Cs5GdO4 (P2_1/m); DFT-r2SCAN; volume 27.3 Å³/atom
TlAlTe2 (I4/mcm); r²SCAN+rVV10; volume 31.0 Å³/atom